Crystal & Case & Method & Remark & Result \\
\hline
F-43m InP host with antimony incorporated at 3.12% of the phosphorus lattice positions (6.1×10²⁰ cm⁻³) & non-SOC calculation, ordered array of charge-neutral dopants, undoped r2SCAN+rVV10 cell parameters & HSE06 on r2SCAN geometries & not checked against measurements & electron–dopant scattering potential (rms matrix element × cell volume) for states 0.93 Å⁻¹ apart and 0.90 eV from the band edge 61 eV Å³ \\
Zn2SnO4 (P4122) with Ce on 12.5% of the Sn sites (1.5×10²¹ cm⁻³) & periodic array of neutral dopants, at the undoped r2SCAN lattice, no spin-orbit coupling & HSE06 on r2SCAN geometries & not checked against measurements & electron–dopant scattering potential (rms matrix element × cell volume) for states 0.81 Å⁻¹ apart and 1.69 eV from the band edge 33 eV Å³ \\
cubic ZnS (F-43m) doped with Al on 6.25% of the Zn sites (1.6×10²¹ cm⁻³) & periodically repeated neutral dopants, lattice constants fixed at the undoped r2SCAN values, no SOC & LAK on r2SCAN geometries & not checked against measurements & electron–dopant scattering potential (rms matrix element × cell volume) for states 1.17 Å⁻¹ apart and 1.21 eV from the band edge 3 eV Å³ \\
F-43m AlP host with tellurium incorporated at 1.56% of the phosphorus lattice positions (3.8×10²⁰ cm⁻³) & periodically repeated neutral dopants, lattice constants fixed at the undoped r2SCAN values, no SOC & LAK on r2SCAN geometries & not checked against measurements & electron–dopant scattering potential (rms matrix element × cell volume) for states 1.15 Å⁻¹ apart and 0.00 eV from the band edge 110 eV Å³ \\
Al_Zn-doped MgZnO₂ (Pmc2_1, 3.12% of Zn sites, 6.6×10^20 cm^-3) & long-range-ordered alloy, regularly spaced neutral dopants, constrained to the pristine r2SCAN cell, no SO coupling & LAK on r2SCAN geometries & not checked against measurements & electron–dopant scattering potential (rms matrix element × cell volume) for states 0.56 Å⁻¹ apart and 0.78 eV from the band edge 41 eV Å³ \\
Ti-doped α-Ga₂O₃ (space group R-3c), 1.56% Ti on the Ga sublattice, 6.5×10²⁰ cm⁻³ & q = 0 dopants in a periodic supercell, undoped-host r2SCAN lattice parameters, 1 site symmetry, scalar-relativistic & TASK on r2SCAN geometries & not checked against measurements; another form is close in energy, and other methods may prefer it & electron–dopant scattering potential (rms matrix element × cell volume) for states 0.59 Å⁻¹ apart and 1.04 eV from the band edge 41 eV Å³ \\